| Formula | System | Method | Minimum N-Ga bond distance at the defect site [Å] |
|---|---|---|---|
| β-gallium oxide | defect pair of an O-site vacancy and a N dopant on an O site (VO–NO), charge -1, at a 4-fold site of O and a 3-fold site of O, C1 symmetry | RPBE at r2SCAN's lattice | 1.853 |